compound; symmetry; functional; atomic volume [Å³/atom]
AcBiO2Se; Cm; r2SCANh; 21.4